CoC2O4·4H2O (space group No. 2) by r²SCAN+U+rVV10 → conduction-band effective mass at 17° from the c axis 3.1 m0, electron effective mass m* along a direction tilted 17° from the reciprocal axis b* 4.2 m0, electron effective mass along a direction 15° from [100] 29 m0
LiAlB2O5 (space group No. 15) by r²SCAN → electron effective mass along a direction 3° from [100] 0.56 m0, electron mass parallel to the b-axis 0.57 m0, electron effective mass in a direction tilted 3 degrees from the perpendicular to the ab plane 0.66 m0
Ba2TaAs3 (space group No. 64) by r²SCAN+rVV10 → me*[100] 0.13 m0, electron mass parallel to the c-axis 0.92 m0, electron mass parallel to the b-axis 2.2 m0
NaLi3MnH6 (space group No. 166) by r²SCAN → in-plane (ab) electron effective mass 2.9 m0, electron mass parallel to the c-axis 1.4 m0
magnesium thioaluminate (space group No. 62) by r²SCAN → electron mass parallel to the c-axis 0.47 m0, me*[100] 0.58 m0, electron mass parallel to the b-axis 2.1 m0
chalcopyrite Ga2AsP by r²SCAN → in-plane (ab) electron effective mass 0.18 m0, electron mass parallel to the c-axis 0.17 m0
LiAgSO4 (space group No. 82) by r²SCAN → in-plane (ab) electron effective mass 0.64 m0, electron mass parallel to the c-axis 0.62 m0
SrMgSn2Se4 (space group No. 10) by r²SCAN+rVV10 → electron effective mass along a direction 6° from [100] 0.20 m0, electron effective mass in a direction tilted 6 degrees from the perpendicular to the ab plane 0.31 m0, electron mass parallel to the b-axis 0.33 m0